Simulation summary

We ran harmonic transition-state theory on rev-vdW-DF2 on the reaction Ru(EtCp)(dmpd)* → Ru(CH3C(CH)CHC(CH2)CH3)(EtCp)* + H* on Ru(0001) precovered with 5.0 O per nm² (1.59 nm² cell, dmpd: 2,4-dimethylpentadienyl) (remark: this method missed its lab check on clean surfaces' barriers; may be too fast, as any rise to the separated fragments isn't counted) and found that its log10 of the forward rate constant in s⁻¹ at 200 °C is 8.4, its log10 of the forward rate constant in s⁻¹ at 300 °C is 9.2 and its log10 of the forward rate constant in s⁻¹ at 400 °C is 9.8.

We ran harmonic transition-state theory on r2SCAN+rVV10//rev-vdW-DF2 on *CFO → *CF + *O over Rh(111) (remark: the same calculation in rev-vdW-DF2 missed its lab check on barriers; the slab's lower magnetic state isn't used) and found that its log10 of the forward rate constant in s⁻¹ at 200 °C is -3.6, its log10 of the forward rate constant in s⁻¹ at 300 °C is -0.8, its log10 of the forward rate constant in s⁻¹ at 400 °C is 1.2 and its log10 of the reverse reaction rate per site in s⁻¹ at unit coverages and 300 °C is -3.2.

We ran harmonic transition-state theory on rev-vdW-DF2 on the reaction Mo((CH3)3CN)* → Mo(CH3C(CH2)(CH3)N)* + H* on Mo(110) (remark: this method missed its lab check on barriers; a bond is so stretched that an adsorbate may be little more than its pieces; a ligand is bound by another atom than usual; the barrier may be too low, as DFT didn't follow the whole path) and found that its log10 of the forward rate constant in s⁻¹ at 200 °C is 5.7, its log10 of the forward rate constant in s⁻¹ at 300 °C is 6.9 and its log10 of the forward rate constant in s⁻¹ at 400 °C is 7.8.

We ran harmonic transition-state theory on optB88-vdW//rev-vdW-DF2 on the reaction SiCl2I* → SiClI* + Cl* on Si-terminated ZrSi2(021) (axes c < a < b) (remark: the same calculation in rev-vdW-DF2 missed its lab check on barriers; the barrier may be too low, as DFT didn't follow the whole path) and found that its log10 of the forward rate constant in s⁻¹ at 200 °C is 9.2, its log10 of the forward rate constant in s⁻¹ at 300 °C is 9.7, its log10 of the forward rate constant in s⁻¹ at 400 °C is 10.1 and its log10 of the reverse reaction rate per site in s⁻¹ at unit coverages and 300 °C is 4.0.